{"formula": "gaseous SnMeBr2", "case": "name: dibromo(methyl)tin", "xc": "ωB97X-D3(BJ)", "E_ZPE [eV]": 1.022, "lowest harmonic vibrational frequency [cm^-1]": 71, "highest harmonic vibrational frequency [cm^-1]": 3202}
{"formula": "polar orthorhombic (Pca21) ZrO2 with Ge on 6.25% of the cation sites", "case": "(111) film at -1% biaxial strain, one quasi-random Zr30Ge2O64 cell, uniform polarization reversal through the tetragonal structure", "xc": "PBEsol", "remark": "not checked against measurements", "energy barrier to polarisation reversal, ΔEb [meV per formula unit]": 14.0, "E_reversed − E_initial (dopants fixed in place) [meV per formula unit]": 3.4, "Psp (half the switching charge along c) [μC/cm²]": 47.0}
{"formula": "sinoite (Si₂ON₂)", "case": "Ti in an interstitial position", "xc": "r2SCAN", "Bader charge of the Ti atom in charge state +3 [e]": 1.96, "Bader charge of the Ti atom in charge state +2 [e]": 1.54, "Bader charge of the Ti atom in charge state +1 [e]": 1.04, "Bader charge of the Ti atom in charge state -1 [e]": 1.06, "Bader charge of the Ti atom in charge state -3 [e]": 1.58}
{"formula": "clean RuAl(110) surface", "case": "Nb atom (bonded to 5 Cl, and to Al of the surface) of intact adsorbed NbCl5, coverage 1.00 per nm²", "xc": "PBEsol ΔSCF on r²SCAN+rVV10 geometries", "remark": "not checked against measurements; at best metastable, as a reacted form is lower; less sure for a transition metal in a compound", "Nb 3d5/2 BE shift from Nb with 5 bonded Cl neighbors in NbCl₅ vapor (WF of the adsorbate-free surface added) [eV]": -4.86}
{"formula": "bare ruthenium(0001)", "case": "reaction Ru(EtCp)(NC4H4) → C11H12NRu* + H* (by C-H scission; Ru(EtCp)(NC4H4) = (ethylcyclopentadienyl)(pyrrolyl)ruthenium) at a full inhibitor layer of butanethiol (bound by BuSH → C4H9S* + ½ H2; 5.7 per nm²), less one molecule per cell,, 1.57 nm² cell", "xc": "r²SCAN+rVV10", "remark": "not checked against measurements", "ΔE, separated reactants → adsorbed products [eV]": -0.35}
{"formula": "amorphous In-Ga-Zn oxide (In:Ga:Zn = 3:1:2)", "case": "O atom (bonded to 4 In; 3.10 Å from the defect) at an O vacancy holding one H (charge -1; as H on metal; the missing O was bonded to 3 In and 1 Zn; nearest metals In at 1.7 Å, In at 2.1 Å, In at 2.5 Å, In at 2.7 Å and Zn at 3.7 Å)", "xc": "HSE06 on r²SCAN geometries", "remark": "such values missed their lab check; a learned potential made the glass; it may ionize in a larger cell; metals trap two of the electrons, and in HSE06 such forms are almost never as stable as charge +1", "¹⁷O quadrupolar coupling constant C_Q [MHz]": -1.61}
{"formula": "the Σ53 (6-41)[11-2] symmetric tilt grain boundary in bcc Mo", "xc": "PBEsol + Landauer transport", "remark": "the same calculation in r2SCAN missed its lab check", "areal resistance [fΩ m²]": 0.763, "mean probability of electron backscattering at the interface [%]": 48.4, "G/A (Landauer) [×10¹⁵ S/m²]": 0.6349}
{"formula": "diffusion of the Si vacancy in bulk NiSi2", "xc": "r2SCAN", "remark": "this method missed its lab check", "diffusion barrier [eV]": 1.38}
{"formula": "breaking of the Y-O bond in a cluster model of Y₂O₃, Y(OH)₂(H₂O)-OY(OH)₂(H₂O), on reaction with HF₂⁻ in the aqueous phase", "case": "3 further explicit waters, etchant at 1 mol/L, a path on which the metal first binds the new group", "xc": "PBE0-D3(BJ)/SMD//B3LYP-D4", "remark": "this method missed its lab check; includes the metal's uptake of water; the metal may hold too few waters; forms with a further bridge, which can be much lower, were left out", "ΔG(separated reactants → product complex) at 25 °C [kJ mol⁻¹]": -86.4}
{"formula": "the gas-phase ligand exchange Ru(C2H5)Cp(CO)2 + AlCl3 → Ru(C2H5)Cl(CO)2 + AlCpCl2", "xc": "transition-state theory with Eckart tunneling on PBE0-D3(BJ)//ωB97X-D3(BJ)", "remark": "not checked against measurements; in ωB97M-V at 300 °C it's limited by the products' separation, so only an upper bound", "log10 of the bimolecular rate constant in cm³/(molecule·s) at 100 °C (high-pressure limit)": -27.5, "log10 of the bimolecular rate constant in cm³/(molecule·s) at 200 °C (high-pressure limit)": -23.3, "log10 of the bimolecular rate constant in cm³/(molecule·s) at 300 °C (high-pressure limit)": -20.6, "log10 of the bimolecular rate constant in cm³/(molecule·s) at 400 °C (high-pressure limit)": -19.0}
{"formula": "pseudomorphically strained Hf thin film on an adsorbate-free TiN(100) substrate", "case": "1 monolayer", "xc": "r²SCAN+rVV10", "work function, φ [eV]": 4.18, "nearest-neighbor distance from the first layer to substrate N [Å]": 2.14, "Bader charge q per atom, first atomic layer [e]": 0.32, "magnitude of the topmost atomic layer's Hirshfeld magnetic moment per atom (spin only) [μ_B]": 0.69, "d-band centre of the outermost atomic layer, referenced to the Fermi energy [eV]": 1.65}
{"formula": "Al₂Cu", "sg": "No. 140", "case": "interstitial H paired with Ti substituting for Al, θ phase structure, 96-site supercell, 3.87 Å apart, sharing 1 host neighbour, H beside 2 Al", "xc": "RPBE on rescaled r²SCAN geometries", "remark": "not checked against measurements; the interaction reaches far, so further shells and periodic images may matter", "binding energy of the complex (positive if association is favoured) [eV]": 0.102}
{"formula": "gas-phase dissociative electron attachment e⁻ + Si(iPr)F2 → SiF2 + iPr⁻", "xc": "B2GP-PLYP-D3(BJ)//ωB97X-D3(BJ)", "remark": "not checked against measurements", "0 K thermochemical threshold energy [eV]": 1.84}
{"formula": "CuAu-I Ga₀.₅Al₀.₅As", "case": "substitutional H on the As site, an ordered alloy", "xc": "r2SCAN", "shortest H–Al separation, defect charge 0 [Å]": 1.83, "distance of the H atom from the lattice site, charge 0 [Å]": 1.33, "shortest H–Al separation, defect charge -2 [Å]": 1.62, "distance of the H atom from the lattice site, charge -2 [Å]": 1.28}
{"formula": "Sn_ad on free-standing ML h-BN", "xc": "r²SCAN+rVV10", "remark": "the conduction band edge is a weakly bound state; such values missed their lab check", "(2+/+) double donor level below the conduction band [eV]": 6.96, "(+/0) donor level below the conduction band [eV]": 4.44, "(0/-) acceptor level below the conduction band [eV]": 0.89}
{"formula": "gaseous Ir(PH3)", "case": "name: (phosphine)iridium", "xc": "B2GP-PLYP-D3(BJ)//ωB97X-D3(BJ)", "remark": "not checked against measurements; a ground state's spin is unsure", "adiabatic electron affinity EA_ad [eV]": 0.63, "anion vertical electron detachment energy (VEDE) [eV]": 0.70}
{"formula": "O vacancy near the amorphous SiO₂/amorphous InGaZnO₄ interface", "case": "0.8 Å into the amorphous InGaZnO4 from interface 1, total charge +2, reaction: among the atoms of H in the O vacancy + H on a nearby anion, a step that breaks In-O, Zn-O, Zn-O, O-H and Si-H and forms Ga-O, In-O, Zn-O, O-H and Si-H", "xc": "r²SCAN + transition-state theory with a kT/h prefactor", "remark": "one path at one site in one model; a more direct path may be much lower; more than one step, with one saddle converged; not checked against measurements", "log10 of the reverse-reaction rate per second with zero-point vibrational energy correction, 125 °C": 2.3, "log10 of the reverse-reaction rate per second with zero-point vibrational energy correction, 400 °C": 6.9}
{"formula": "α-GaN", "case": "substitutional In on the Ga site adjacent to H in an interstitial position, charge +1, Cs symmetry, local vibrational mode: the highest of 6, mainly a stretch of N-H", "xc": "RPBE at r²SCAN's lattice", "harm. freq. [cm^-1]": 3181}
{"formula": "N-terminated rock-salt TiN(111), 7 atomic planes thick, sandwiched between CsCl-type RhAl(110)", "case": "listed from the bottom up, matched at 6:10:6 surface cells, strained by up to 1.7%, each crystal's close-packed rows turned from the last one's by 19° then 19°", "xc": "r2SCAN", "remark": "an idealized interface", "areal net Bader charge density of the lower RhAl slab [e/nm²]": 8.1, "net Bader charge of the TiN normalised by interface area [e/nm²]": -16.2, "net areal Bader charge of the upper RhAl layer [e/nm²]": 8.1}
{"formula": "ligand exchange [Sn(OH)₄(H₂O)₂] + C₆H₈O₇ → [Sn(C₆H₆O₇)(OH)₂(H₂O)₂] + 2 H₂O in water", "case": "ligand, in any protonation state: citrate", "xc": "LC-ωPBE-D3(BJ)/SMD//B3LYP-D4 with no outer waters", "remark": "not checked against measurements, and ωB97M-V/SMD's mean absolute error on binding constants is 8.1 log units", "decimal logarithm of the equilibrium constant K at 25 °C": 9.4}
{"formula": "dissociative electron attachment to gas-phase SiH₂(NH₂)₂ yielding SiH(NH₂)₂⁻ + H", "xc": "CCSD(T)//ωB97X-D3(BJ)", "remark": "not checked against measurements", "0 K thermochemical threshold energy [eV]": 3.14}
{"formula": "gaseous Te(SiH3)", "case": "name: (silyl)tellurium", "xc": "ωB97X-D3(BJ)", "E_ZPE [eV]": 0.672, "lowest harmonic vibrational frequency [cm^-1]": 361, "highest harmonic vibrational frequency [cm^-1]": 2263}
{"formula": "PdTa₂Se₆", "sg": "No. 12", "case": "r2SCAN structure, axes b < c < a", "xc": "PBEsol", "remark": "without dispersion, so weakly bound layers or chains may lie too far apart", "⟨vF⟩ [×10⁵ m/s]": 4.12}
{"formula": "the aqueous oxidation of the Si-Si bond of SiH3-SiH3 (a cluster model of silicon) by H2SO5", "case": "3 further explicit waters, etchant at 1 mol/L, its parts already together, one-step oxidation", "xc": "ωB97M-V/C-PCM//B3LYP-D4", "remark": "this method missed its lab check; the change with temperature is unreliable", "log₁₀(k_TST/s⁻¹) per bond (80 °C, [preassociated etchant] = 1 M)": -9.2, "log₁₀(k_TST/s⁻¹) per bond (130 °C, [preassociated etchant] = 1 M)": -7.4}